Compound  Symmetry  Case  Theory  Remark  Result
Mg1 Se1 Te1 Zn1  R3m  -  SevenNet-l3i5 (machine-learned potential)  -  lowest ω_opt(Γ) (< 0 if imaginary) 49.03 cm-1
F  P6_3/m  at 2 GPa  HSE06+D3  -  lowest ω_opt(Γ) (< 0 if imaginary) -57.95 cm-1
Li2 Se2 Sr1  P-3m1  -  PET-OMat-S (machine-learned potential)  -  lowest ω_opt(Γ) (< 0 if imaginary) 98.08 cm-1; mean κ_lat (T = 300 K) 5.818 W m⁻¹ K⁻¹; lattice thermal conductivity perpendicular to the c axis at 300 K 5.964 W m⁻¹ K⁻¹; lattice thermal conductivity κ_L along c at 300 K 5.525 W m⁻¹ K⁻¹; direction-averaged lattice contribution to the thermal conductivity at 300 K with every element isotopically pure 6.002 W m⁻¹ K⁻¹
Ge5 S1 Se3 Te1  R3m  -  PBEsol  doubtful: it relaxed to a cell whose proportions differ from the given one's by over 8%  lowest ω_opt(Γ) (< 0 if imaginary) 44.01 cm-1
MgCdSe2  P21/m  -  r²SCAN  -  lowest ω_opt(Γ) (< 0 if imaginary) 20.19 cm-1
Al1 Ba1 Sr2  P4mm  on the lattice of Sr2CaAl  PBEsol  -  lowest ω_opt(Γ) (< 0 if imaginary) 58.08 cm-1
Br1 Cl1 N1  P-1  +2.4% biaxial strain in the (100) plane  HSE06+D3  -  lowest ω_opt(Γ) (< 0 if imaginary) -126.7 cm-1
SrBa2Zn2Ga2  R-3m  -  PBEsol  -  lowest ω_opt(Γ) (< 0 if imaginary) 34.96 cm-1; e-ph resistivity at 300 K (I ∥ ab) 82.03 μΩ cm; c-axis electron-phonon resistivity at 300 K 174.4 μΩ cm; electron-phonon coupling strength λ 0.449; electronic mean free path at T = 300 K 3.620 nm
Hf1 N2 Ti1 Zr2  Pm  -  PBEsol  -  lowest ω_opt(Γ) (< 0 if imaginary) 53.20 cm-1; electron-phonon coupling strength λ 0.366; electronic mean free path at T = 300 K 5.601 nm
As1 B5 N3 P1  Imm2  -  PBEsol  -  lowest ω_opt(Γ) (< 0 if imaginary) 157.7 cm-1; mean κ_lat (T = 300 K) 88.57 W m⁻¹ K⁻¹; direction-averaged lattice contribution to the thermal conductivity at 300 K with every element isotopically pure 93.08 W m⁻¹ K⁻¹
Al1 La2 Ni2  Immm  -  PBEsol  -  lowest ω_opt(Γ) (< 0 if imaginary) 84.13 cm-1
Hf1 N1 Nb2  P4/nmm  -  PBEsol  -  lowest ω_opt(Γ) (< 0 if imaginary) 71.14 cm-1; e-ph resistivity at 300 K (I ∥ ab) 28.95 μΩ cm; c-axis electron-phonon resistivity at 300 K 48.01 μΩ cm; electron-phonon coupling strength λ 0.582; electronic mean free path at T = 300 K 4.010 nm
ordered GaP0.8Sb0.2  Imm2  -  PBEsol  -  lowest ω_opt(Γ) (< 0 if imaginary) 52.51 cm-1; mean κ_lat (T = 300 K) 25.92 W m⁻¹ K⁻¹; direction-averaged lattice contribution to the thermal conductivity at 300 K with every element isotopically pure 26.96 W m⁻¹ K⁻¹
Ca3Ag2Ga  Cmmm  -  PBEsol  -  lowest ω_opt(Γ) (< 0 if imaginary) 29.04 cm-1
Au1 In1 Mg4  I422  -  HSE06  -  lowest ω_opt(Γ) (< 0 if imaginary) 69.32 cm-1
ordered Ta1.5Nb2.5Au  Amm2  at 4 GPa  PET-MAD-S 1.6 (machine-learned potential)  -  lowest ω_opt(Γ) (< 0 if imaginary) 28.57 cm-1
gamma''-NbNi3  -  +2% uniaxial strain along [001]  PBEsol  -  lowest ω_opt(Γ) (< 0 if imaginary) 171.7 cm-1
Hf4Au4InGa3  P-43m  at 2 GPa  PET-OMAD-S (machine-learned potential)  -  lowest ω_opt(Γ) (< 0 if imaginary) 81.43 cm-1
ordered SnSe0.75Te0.25  R-3m  +1.5% biaxial strain in the (0001) plane  r²SCAN  -  lowest ω_opt(Γ) (< 0 if imaginary) -66.04 cm-1
I6 K1 La1 Na2  R3  +1.5% biaxial strain in the (0001) plane, other dimensions held  PBEsol  -  lowest ω_opt(Γ) (< 0 if imaginary) 27.30 cm-1; mean clamped-ion dielectric constant 3.467; directionally averaged long-wavelength refractive index 1.862; signed birefringence (n_ε − n_ω) 0.006
chalcopyrite AgGaS2  -  -  LDA  -  lowest ω_opt(Γ) (< 0 if imaginary) 36.08 cm-1
As1 Cl1 Te1  P6_3mc  +2.4% uniaxial strain along [1-100]  rVV10  -  lowest ω_opt(Γ) (< 0 if imaginary) 26.97 cm-1
In1 V2  I4/mmm  -1% biaxial strain in the (001) plane  PET-MAD-S 1.6 (machine-learned potential)  -  lowest ω_opt(Γ) (< 0 if imaginary) 173.5 cm-1
Ge1 V5  Cmmm  on the lattice of V5Sn  r²SCAN  -  lowest ω_opt(Γ) (< 0 if imaginary) 102.3 cm-1
Ag2CdZrTe4  I-42m  -  PBEsol  -  lowest ω_opt(Γ) (< 0 if imaginary) 25.70 cm-1
B2 Hf1 Mo1  Amm2  -  PBEsol  -  lowest ω_opt(Γ) (< 0 if imaginary) 193.0 cm-1; electron-phonon coupling strength λ 0.123; electronic mean free path at T = 300 K 23.35 nm
Ga1 Mg1 Pd4 Zn2  P4/mmm  -  PBEsol  -  lowest ω_opt(Γ) (< 0 if imaginary) 99.62 cm-1; e-ph resistivity at 300 K (I ∥ ab) 6.717 μΩ cm; c-axis electron-phonon resistivity at 300 K 3.742 μΩ cm; electron-phonon coupling strength λ 0.203; electronic mean free path at T = 300 K 24.62 nm
Bi3FeO  Pm-3m  -  r²SCAN  not the ground state  lowest ω_opt(Γ) (< 0 if imaginary) -80.50 cm-1
Ba1 Ga3 In1  I-4m2  +3% biaxial strain in the (001) plane, other dimensions held  PET-MAD-S 1.6 (machine-learned potential)  -  lowest ω_opt(Γ) (< 0 if imaginary) 60.42 cm-1
In2 Pd1 Y3  P-3m1  -  HSE06  -  lowest ω_opt(Γ) (< 0 if imaginary) -54.72 cm-1
C1 Ge3 Si2  Imm2  +2.25% shear strain between [010] and [100]  MACE-MPA-0 (machine-learned potential)  -  lowest ω_opt(Γ) (< 0 if imaginary) 100.7 cm-1
HfPtSi  F-43m  -  PBEsol  -  lowest ω_opt(Γ) (< 0 if imaginary) 183.9 cm-1; mean clamped-ion dielectric constant 15.31; directionally averaged long-wavelength refractive index 3.913; signed birefringence (n_ε − n_ω) 0.000